[r2SCAN+rVV10] a single Cr adatom on bare GaN(10-10) (remark: this method missed its lab check on barriers; a lower site may have been missed; the adatom is metastable, as it's lower once it enters or rearranges the surface; assumes that the spin changes freely along the path): Ea for hopping along the fast-diffusion direction = 0.387 eV, activation energy for adatom hopping in the second easiest direction = 1.225 eV
[r2SCAN+rVV10] single adatom of F on a one-layer-thick WS2 sheet (remark: this method missed its lab check on barriers): Ea for hopping along the fast-diffusion direction = 0.482 eV
[rev-vdW-DF2] one P adatom on the clean monoclinic HfO2(-111) surface (remark: the same calculation in r2SCAN+rVV10 missed its lab check on barriers): Ea for hopping along the fast-diffusion direction = 1.169 eV, activation energy for adatom hopping in the second easiest direction = 1.247 eV
[r2SCAN+rVV10 in VASP] a single Mo adatom on Al(111) with Zn in a quarter of its top layer (remark: not checked against measurements; a lower route may have been missed; a lower site may have been missed; the adatom is metastable, as it's lower once it enters or rearranges the surface; it may sink or react before it hops; the adatom is partly embedded, or the surface buckles under it; functionals disagree on its spin; the added element's arrangement is assumed): Ea for hopping along the fast-diffusion direction = 0.321 eV
[r2SCAN+rVV10] isolated Bi adatom on a 1T-PtSe2 monolayer (remark: this method missed its lab check on barriers): Ea for hopping along the fast-diffusion direction = 0.190 eV